Within DFT-PBEsol, gray tin (elemental tin) is found to have a theoretical density of 5.668 g/cm³, an average distance from each atom to its closest neighbor of 2.827 angstrom, a lattice constant a of 6.528 angstrom and a ⟨dNN⟩ (Sn site, 4-fold coordination) of 2.827 angstrom. In experiments on Sn (Fd-3m), the density is 5.77 g/cm³ (α (gray), 293 K) and a = 6.49 Å (grey, 293 K).
Within DFT-PBEsol, Nb2TaN3 [P-6m2] is found to have a theoretical density of 10.84 g/cm³, an average distance from each atom to its closest neighbor of 2.191 angstrom, a lattice constant a of 2.955 angstrom, a unit cell dimension c of 16.56 angstrom and a ⟨dNN⟩ (Ta site, 6-fold coordination) of 2.191 angstrom.
δ′-NbN [P63/mmc] (started as NiAs type) was studied in DFT-PBEsol, where its theoretical density equals 8.363 g/cm³, its average distance from each atom to its closest neighbor equals 2.219 angstrom, its lattice constant a equals 2.904 angstrom, its unit cell dimension c equals 5.813 angstrom and its shortest interatomic distance involving Nb equals 2.219 angstrom. In the lab, it shows a = 2.97, c = 5.55 Å (δ'). In the lab, NbN (phase not stated) shows a density of 8470 kg/m³.
CO2 (carbon dioxide) [Pccn] was studied in DFT-PBEsol, where its theoretical density equals 3.037 g/cm³, its average distance from each atom to its closest neighbor equals 1.365 angstrom, its lattice constant a equals 3.876 angstrom, its unit-cell edge length b equals 6.863 angstrom, its unit cell dimension c equals 7.237 angstrom and its ⟨dNN⟩ (C site, 4-fold coordination) equals 1.386 angstrom. As measured, CO2 (solid, Pa-3) has a density of 1.568 g/cm³ (solid).
Within DFT-PBEsol, Se8 Si1 Ti3 [C2/m] is found to have a theoretical density of 5.392 g/cm³, an average distance from each atom to its closest neighbor of 2.480 angstrom, a lattice constant a of 11.06 angstrom, a unit-cell edge length b of 7.137 angstrom, a unit cell dimension c of 6.268 angstrom and a β (conventional cell) of 90.96 °.
Within DFT-PBE, B5N2As3 [Imm2] is found to have a theoretical density of 4.908 g/cm³, an average distance from each atom to its closest neighbor of 1.760 angstrom, a lattice constant a of 3.095 angstrom, a unit-cell edge length b of 15.29 angstrom, a unit cell dimension c of 4.387 angstrom and a ⟨dNN⟩ (As site, 4-fold coordination) of 2.048 angstrom.
Within DFT-PBEsol, Ca1 Cu1 O1 Se1 [Pmmm] is found to have a theoretical density of 4.542 g/cm³, an average distance from each atom to its closest neighbor of 2.272 angstrom, a lattice constant a of 3.902 angstrom, a unit-cell edge length b of 3.956 angstrom, a unit cell dimension c of 4.703 angstrom and a ⟨dNN⟩ (Se site, 2-fold coordination) of 2.351 angstrom.
Sc2O3 [P-4m2] was studied in DFT-PBEsol, where its theoretical density equals 3.630 g/cm³, its average distance from each atom to its closest neighbor equals 2.104 angstrom, its lattice constant a equals 3.510 angstrom, its unit cell dimension c equals 5.119 angstrom and its ⟨dNN⟩ (Sc site, 6-fold coordination) equals 2.137 angstrom. Experiment gives Sc2O3 (body-centred cubic, Ia-3) a density of 3.864 g/cm³.